First-principles data

Crystal & System & Theory & Remark & Ru 3d5/2 binding energy shift relative to the substrate peak [eV] \\
\hline
clean (110) surface of RuAl & surface Ru atom (bonded to 6 Al and 4 Ru, and to 2 C of the adsorbate; 0.2 Å above the adsorbate-free surface's top heavy atom; one of 2 alike) beside intact adsorbed aniline, adsorbed at an areal density of 1.00/nm² & PBEsol ΔSCF on r2SCAN+rVV10 geometries & its lab check passed, but had no case like this & 0.21 \\